Calculated properties

Within SevenNet-0 (machine-learned potential), Al substituting for Ge (site 2 of 2) in MnFe2Ge3 in Cmmm (1 in 18) is found to have a ΔE_sub of -0.5 eV.
Within r2SCAN+D3(BJ), a Cl atom occupying a P lattice site (Cl_P) (7-fold site) in Sc2Ru12P7 in P-6 (1 out of 14) is found to have a ΔE_sub of 3.9 eV.
Co substituting for Ir in V6IrNi in Pm-3 (1 in 4) was studied in HSE, where its ΔE_sub equals 2.3 eV.
Within r2SCAN+rVV10, a Cl atom occupying a Te lattice site (Cl_Te) (site 5 of 7) in Bi2Sb4S2Te7 in P3m1 (1 out of 21) (remark: doubtful: the cells may differ in a second way, such as a distortion that only some of them made, so their differences needn't come from the stated change) is found to have a ΔE_sub of -0.7 eV.
Within GGA-PBEsol, an Au atom occupying a Pd lattice site (Au_Pd) in MnFe3PdNi in Pm (1 out of 6) (remark: doubtful: the cell isn't fully relaxed) is found to have a ΔE_sub of 0.6 eV.
Within GGA-PBEsol, Cd substituting for Ag in Pd2Au5Ag in Pbam (1 in 4) is found to have a ΔE_sub of -0.8 eV.
A Pb atom occupying a Sb lattice site (Pb_Sb) (4-fold site) in LaCu2Sb2 in Cmme (1 out of 12) was studied in r2SCAN-L (remark: doubtful: it includes the strain energy of another functional's geometry), where its ΔE_sub equals 0.4 eV.
Within LDA, a Mn atom occupying a Ti lattice site (Mn_Ti) (14-fold site) in Ti5Ni3 in P4/mmm (1 out of 20) (remark: doubtful: it includes the strain energy of another functional's geometry) is found to have a ΔE_sub of 0.4 eV.
Within r2SCAN+D3(BJ), a Pb atom occupying a vanadium lattice site (Pb_V) (4-fold site) in beta-V2O5 (1 out of 8) is found to have a ΔE_sub of 7.5 eV.
A Sr atom occupying a Rb lattice site (Sr_Rb) in RbGaCr2O8 in C2/m (1 out of 4) was studied in GGA-PBEsol, where its ΔE_sub equals -2.0 eV.
Within SevenNet-0 (machine-learned potential), Ag substituting for Ti in B2 TiRu in Pm-3m (1 in 16) is found to have a ΔE_sub of 2.0 eV.
Within r²SCAN, an In atom occupying a Pb lattice site (In_Pb) (6-fold site) in ordered PbS0.5Te0.5 in Pmc2_1 (1 out of 16) is found to have a ΔE_sub of 0.6 eV.
Within PET-OMat-S (machine-learned potential), an Ag atom occupying an Au lattice site (Ag_Au) (5-fold site) in Sr2Au3Sn4Ge in C222 (1 out of 9) is found to have a ΔE_sub of 0.6 eV.
Within r2SCAN+SOC, a Hf atom occupying a Ta lattice site (Hf_Ta) (12-fold site) in Ta7Cu6 in R-3m (1 out of 28) (remark: doubtful: it includes the strain energy of another functional's geometry) is found to have a ΔE_sub of 0.1 eV.
Within SOGGA, Y substituting for Sr in Sr2Pd4In3Ga in P-4m2 (1 in 8) (remark: doubtful: it includes the strain energy of another functional's geometry) is found to have a ΔE_sub of 0.1 eV.
A Pb atom occupying an Ag lattice site (Pb_Ag) (5-fold site) in Ag2Cr2O7 in P-1 (1 out of 8) was studied in r2SCAN+rVV10, where its ΔE_sub equals -1.8 eV.
Within HSE, a Ga atom occupying a Zn lattice site (Ga_Zn) in ordered Cd0.8Zn0.2O in R3m (1 out of 4) is found to have a ΔE_sub of -1.0 eV.
Within r²SCAN, a Si atom occupying a P lattice site (Si_P) in RbKAuP in Ama2 (1 out of 8) is found to have a ΔE_sub of 1.7 eV.
Within HSE, a Sn atom occupying a Ta lattice site (Sn_Ta) in Ti2Ta2C3 in P-1 (1 out of 8) is found to have a ΔE_sub of 5.5 eV.
Within r2SCAN+rVV10, a W atom occupying a Ga lattice site (W_Ga) in Heusler Co2MnGa in Fm-3m (1 out of 8) is found to have a ΔE_sub of 0.3 eV.
A Pt atom occupying an Ir lattice site (Pt_Ir) in TaIrNiZn in I-4m2 (1 out of 8) was studied in r²SCAN, where its ΔE_sub equals 0.2 eV.
A Hg atom occupying a Ga lattice site (Hg_Ga) in InGaAsSb in P3m1 (1 out of 9) was studied in vdW-DF-C09 (remark: doubtful: it includes the strain energy of another functional's geometry), where its ΔE_sub equals 0.9 eV.
A Zr atom occupying a Hf lattice site (Zr_Hf) (site 2 of 2) in HfAs in R3m (1 out of 14) was studied in GGA-PBEsol, where its ΔE_sub equals -0.4 eV.
A Pb atom occupying a P lattice site (Pb_P) (4-fold site) in MgP4 in P-1 (1 out of 24) was studied in r²SCAN, where its ΔE_sub equals 2.0 eV.